First-principles data

| Crystal | Symmetry | Case | Theory | Result |
|---|---|---|---|---|
| Ta2WSi6 | C222 | (001) surface, 13.1 Å film | AM05 | theoretical band gap 0.00 eV |
| InSbSeSTe | - | freestanding sheet | DFT (PBEsol) | formation energy -0.32 eV per atom |